DFT results

Formula & Case & Theory & Remark & Result \\
\hline
amorphous SiO$_2$ surface at a coverage of 4.1 OH per nm² & Hf atom (bonded to 4 Br, and to 2 O of the surface) of intact adsorbed HfBr4, coverage 0.69 per nm² & PBEsol ΔSCF on r²SCAN+rVV10 geometries & not checked against measurements; one small patch, and a learned potential made the glass; the surface is metastable, as it has a lower form; less sure for a transition metal in a compound & ΔBE(Hf 4f7/2) vs. gas-phase HfBr$_4$ (reference Hf bonded to 4 Br) -1.05 eV \\
HfO$_2$:Gd (6.25 cat%) in the monoclinic P21/c phase with compensating V_O on 1.56% of sites & clamped to the polar phase's (111) plane at -1% biaxial strain, in its own lowest orientation, one quasi-random Hf30Gd2O63 cell & r2SCAN meta-GGA & not checked against measurements; the monoclinic phase is strongly distorted; 4f levels left out & calculated electronic band gap (counting any defect levels) 4.53 eV \\